Compound  Symmetry  Functional  Remark  Hole mass (harmonic mean over directions) [m_e]
LaAsO3  R3m  r²SCAN+D3(BJ)-ATM  doubtful  4.584